First-principles data

PBEsol gives platinum at the iron position (site 2 of 3) in rhombohedral Ti2Fe3Ge2 (titanium iron germanide) (R3m, #160) (sublattice concentration 1/12) a near-Fermi-level density of states (DOS, window half-width ≈ 0.4 eV) of 0.829 states/eV per atom, a spin polarisation in the vicinity of the Fermi level of -39.76 %, a net magnetic moment of the simulation cell (spin only) of 4.795 Bohr magnetons and a highest spin magnetic moment among all atomic sites of 1.000 Bohr magnetons.
PBEsol gives a neutral magnesium monovacancy (site 1 of 3) in monoclinic Mg3CdZn2Te6 (magnesium cadmium zinc telluride) (Cm, #8) (36-atom supercell, referenced to the pure elements) an energy of formation of 3.57 eV.
PBEsol gives the (010) surface of Cr3Pd7 (C2/m) (7.7 Å film) (remark: not the ground state) a near-Fermi-level density of states (DOS, window half-width ≈ 0.2 eV) of 1.145 states/eV per atom, a spin polarisation in the vicinity of the Fermi level of 69.90 % and a highest spin magnetic moment among all atomic sites of 3.530 Bohr magnetons.
PET-OMat-S (machine-learned potential) gives orthorhombic Sn2Ge6Se6TeS (Imm2, #44) a heat of formation of -0.24 eV per atom.
r²SCAN predicts that a neutral scandium monovacancy (site 1 of 2) in rhombohedral Sc2PBi (R3m, #160) (28 atoms per supercell) has a mean outward displacement of first-shell atoms from the defect site of 0.044 Å and a max. displacement of host atoms of 0.150 Å.
r²SCAN predicts that the (11-20) facet of hexagonal BaZnSi (barium zinc silicide) (P63/mmc, #194) (8.6-Å-thick slab) has a mean NN distance of 2.679 Å, a film thickness measured between the outermost atomic centers of 6.904 Å and a minimum atomic pair distance r_min of 2.337 Å.
HSE06 gives a rhombohedral intermetallic Ti4Ru(10-10) slab (R-3m, #166) (6.4-Å-thick slab) a near-Fermi-level density of states (DOS, window half-width ≈ 0.2 eV) of 0.751 states/eV per atom.
r²SCAN predicts that a tetragonal ordered CdSe0.5Te0.5(100) slab (P4/nmm, #129) (6.3-Å-thick slab) has a near-Fermi-level density of states (DOS, window half-width ≈ 0.2 eV) of 0.293 states/eV per atom.
rVV10 gives Pb6S2Se3Te (C2/m) a calculated widest gap in the density of states around E_F of 0.245 eV and a calculated gap between the highest occupied and lowest unoccupied levels of 0.245 eV.
r2SCAN+rVV10 predicts that the (100) facet of tetragonal rubidium tetrachlorochromate(II) (I4/mmm, #139) (12.4-Å-thick slab) has a near-Fermi-level density of states (DOS, window half-width ≈ 0.2 eV) of 0.102 states/eV per atom, a spin polarisation in the vicinity of the Fermi level of 100 % and a highest spin magnetic moment among all atomic sites of 3.669 Bohr magnetons.
r²SCAN predicts that sulfur at the oxygen position in cubic Ba2YSnO6 (barium yttrium tin oxide) (Fm-3m, #225) (sublattice concentration 1/18) has a cell length a of 8.633 Å, a ⟨d⟩ from the doped site to its 2 NNs of 2.030 Å and a volume change per atom of 3.203 %.
PBEsol gives monoclinic intermetallic Pd4Cd4Bi (C2/m, #12) a cell length a of 9.985 Å, a unit cell dimension b of 9.248 Å, a c lattice constant of 3.757 Å, a density of 11.21 g/cm3, a mean NN distance of 2.829 Å and a mean separation ⟨d⟩ between cadmium and its 12 closest neighbors of 2.954 Å.
r²SCAN gives hafnium at the vanadium position in orthorhombic Ti5VC3 (titanium vanadium carbide) (Cmmm, #65) (sublattice concentration 1/4) a cell length a of 7.104 Å, a unit cell dimension b of 21.11 Å, a c lattice constant of 3.116 Å, a ⟨d⟩ from the doped site to its 3 NNs of 2.195 Å and a volume change per atom of 1.857 %.
PBEsol predicts that the (11-20) facet of rhombohedral CuAlF6 (copper aluminum fluoride) (R-3, #148) (4.8-Å-thick slab) has an ionisation energy of 9.85 eV.
r²SCAN gives monoclinic Sn3Si8C3 (Cm, #8) a near-Fermi-level density of states (DOS, window half-width ≈ 0.4 eV) of 0.166 states/eV per atom.
HSE06+D3(BJ) gives neutral hydrogen in an interstitial position in trigonal PtZrSe2Te2 (P-3m1, #164) (24-atom supercell, referenced to the pure elements) (remark: doubtful: it includes the strain energy of another functional's geometry) an energy of formation of 0.86 eV.
rMS-RPBEl gives orthorhombic Cu4FeSe2S2 (Fmm2, #42) a near-Fermi-level density of states (DOS, window half-width ≈ 0.4 eV) of 0.356 states/eV per atom, a spin polarisation in the vicinity of the Fermi level of 55.22 % and a highest spin magnetic moment among all atomic sites of 3.198 Bohr magnetons.
LDA gives phosphorus at the nitrogen position in trigonal TiTaN (titanium tantalum nitride) (P3m1, #156) (sublattice concentration 1/9) a near-Fermi-level density of states (DOS, window half-width ≈ 0.4 eV) of 0.402 states/eV per atom.
HISS gives a tetragonal intermetallic Pt2ZnGa2(100) slab (P4/mbm, #127) (13.9-Å-thick slab) an E_vac − E_F of 5.03 eV.
r²SCAN predicts that arsenic at the selenium position in chalcopyrite copper aluminum diselenide (sublattice concentration 1/16) has a cell length a of 5.580 Å, a c lattice constant of 11.12 Å, a ⟨d⟩ from the doped site to its 4 NNs of 2.370 Å and a volume change per atom of 0.100 %.
r²SCAN gives a neutral fluorine monovacancy (site 2 of 3) in orthorhombic cesium tin fluoride (Pnma, #62) (40 atoms per supercell) a mean outward displacement of first-shell atoms from the defect site of -0.364 Å and a max. displacement of host atoms of 0.365 Å.
r2SCAN+SOC gives a neutral silver monovacancy (site 3 of 5) in trigonal intermetallic PdAu3Ag5Sn3 (P3m1, #156) (48 atoms per supercell) a near-Fermi-level density of states (DOS, window half-width ≈ 0.4 eV) of 0.335 states/eV per atom.
r²SCAN gives ZrTi3Au4 (P4mm) a near-Fermi-level density of states (DOS, window half-width ≈ 0.4 eV) of 0.546 states/eV per atom.
HSE06 predicts that lanthanum at the zirconium position in cubic perovskite barium zirconate (sublattice concentration 1/8) has a calculated widest gap in the density of states around E_F of 4.030 eV, a calculated gap between the highest occupied and lowest unoccupied levels of 0.000 eV, a net magnetic moment of the simulation cell (spin only) of 1 Bohr magnetons and a highest spin magnetic moment among all atomic sites of 0.205 Bohr magnetons. In experiments on undoped BaZrO3 (cubic perovskite, Pm-3m), the band gap is 5.3 eV.